Computed values

## Sn₂SiTe₂SeS in Cm, no. 8
HLE17 results
hole mass (harmonic mean over directions): 0.265 m_e

## hexagonal titanium diboride, Ga(Ti), 1 out of 8
r²SCAN+SOC results
density of states within about 0.4 eV of the Fermi level: 0.137 states/eV per atom

## TiScSi in P4/nmm, no. 129
SCAN results
density of states within about 0.4 eV of the Fermi level: 0.822 states/eV per atom

## CoHfGe₂ in P4/nmm, no. 129, Sc(Hf), 1 out of 8
rev-vdW-DF2 results
remark: doubtful: it includes the strain energy of another functional's geometry
substitution energy: -0.30 eV

## Ir₄VLa₂Si₃ in P4̄m2, no. 115, Ge(Si) (5-fold site), 1 out of 9
DFT-LDA results
remark: doubtful
net spin moment of the cell: 0.012 μB

## Al₂Ti₃ in R3̄m, no. 166, Nb(Ti) (next to 7 Al and 7 Ti), 1 out of 21
DFT (PBEsol) results
substitution energy: 0.22 eV

## (010) Bi₃AsSe₃ surface in P2₁/m, no. 11, 4.2 Å slab
HSE06 hybrid DFT results
surface energy: 0.19 J/m2

## Mo3SnS6Se2 in P3m1, neutral S vacancy (site 6 of 6), 36-atom cell
r²SCAN+rVV10 results
density of states within about 0.4 eV of the Fermi level: 0.115 states/eV per atom

## (110) Bi₂SnZn surface in I4̄2d, no. 122, 4.6 Å slab
SG4 results
remark: doubtful: it includes the strain energy of another functional's geometry
surface energy: 0.35 J/m2

## AlVO₄ (aluminium vanadate) in C2/m, no. 12, Ge(V), 1 out of 6
HSE06 hybrid DFT results
remark: doubtful
calculated widest gap near the Fermi level: 2.364 eV

## (100) Zn₅Ag₂Ni surface in I4/mmm, no. 139, 10.0 Å slab
DFT (PBEsol) results
calculated band gap: 0.00 eV

## Ga₆N₅Sb in Pm, no. 6, N(Ga)⁰ (site 1 of 6), 24-atom supercell, elemental reference states
HSE06 hybrid DFT results
remark: doubtful: it includes the strain energy of another functional's geometry
formation energy: 2.13 eV

## orthorhombic strontium stannate in Pnma, no. 62, Ag(Sr), 1 out of 8
DFT (PBEsol) results
net spin moment of the cell: 1 μB
largest spin moment on one atom: 0.349 μB

## MgH2OCl2 in Pnma, (001) surface, 11.3 Å film
DFT (PBEsol) results
calculated smallest direct gap: 2.720 eV

## B8 aluminum phosphide, Te(P), 1 out of 18
HSEsol results
density of states within about 0.4 eV of the Fermi level: 0.050 states/eV per atom

## (110) PdRhScMg surface in F4̄3m, no. 216, 6.7 Å slab
HISS results
density of states within about 0.2 eV of the Fermi level: 0.350 states/eV per atom

## RbNa2H3 in Immm, (010) surface, 9.5 Å film
N12-SX results
calculated smallest direct gap: 3.727 eV

## ZnSeO3 in Pnma, Ca substituting for Zn, 1 in 8
r²SCAN+D3(BJ) results
calculated widest gap near the Fermi level: 4.170 eV
calculated gap between filled and empty levels: 4.170 eV

## CuTa₂O₆ (copper(II) tantalate) in P1̄, no. 2, (100) surface, 14.6 Å slab
HSEsol results
remark: not the ground state
calculated band gap: 3.21 eV
expt.: bulk CuTa2O6 (phase not stated): band gap 2.4 eV

## AuLaS₂ in Pnnm, no. 58, N(S), 1 out of 16
r2SCAN meta-GGA results
lattice constant a: 6.281 Å
lattice constant b: 7.300 Å
lattice constant c: 4.385 Å
mean distance from the doped site to its nearest neighbour: 2.074 Å
change in volume per atom: -2.367 %

## Rh₂HfLa in P4/mmm, no. 123, V(Hf)⁰, 32-atom supercell, elemental reference states
DFT (PBEsol) results
formation energy: 3.78 eV

## Mo₂WS₆ in Cm, no. 8, two-dimensional (2D) nanosheet, 1-layer slab
r²SCAN+D3(BJ) results
mean distance to the nearest neighbour: 2.401 Å
height between the outermost atoms: 3.112 Å
lattice constant a: 5.495 Å

## (112̄0) Ru₅Mo₃ surface in P6̄m2, no. 187, 4.1 Å slab
r2SCAN meta-GGA results
density of states within about 0.2 eV of the Fermi level: 1.083 states/eV per atom

## CrMn2Ni in Fm-3m
DFT (PBEsol) results
remark: doubtful
density of states within about 0.2 eV of the Fermi level: 1.123 states/eV per atom
mean Fermi velocity: 1.962 10⁵ m/s
spin polarisation near the Fermi level: -55.73 %
shear modulus (Hill average): 54.71 GPa
Young's modulus (Hill average): 149.1 GPa
elastic constant C11: 200.1 GPa

## Ga₉Ag₂Mg₃ in C2/m, no. 12, In(Ag), 1 out of 4
DFT (PBEsol) results
density of states within about 0.4 eV of the Fermi level: 0.334 states/eV per atom

## CoPd3 in P4/mmm, (110) surface, 5.7 Å film
DFT (PBEsol) results
net magnetic moment: 0.75 μB/atom

## Sc₅Ge₃ in Fmmm, no. 69
r²SCAN+D3(BJ)-ATM results
density of states within about 0.4 eV of the Fermi level: 0.936 states/eV per atom

## NiPdGe in P4/nmm, no. 129, Mg(Pd), 1 out of 8
HSE06 hybrid DFT results
substitution energy: 1.74 eV

## Mg₃Bi₂ (magnesium bismuthide) in R3̄c, no. 167, (0001) surface, 8.6 Å slab
DFT (PBEsol) results
electron affinity: 3.58 eV

## (100) HfScMg surface in P4/nmm, no. 129, 11.1 Å slab
r²SCAN+SOC results
remark: doubtful: it includes the strain energy of another functional's geometry
surface energy: 1.43 J/m2

## Ba2Au3Ga4Ge in P-4m2, neutral Au vacancy (4-fold site), 30-atom cell, from the pure elements
DFT (PBEsol) results
formation energy: 0.99 eV

## In₃SeF₇ in P3m1, no. 156, two-dimensional (2D) nanosheet, thickness of 2 layers
HISS results
calculated band gap: 4.57 eV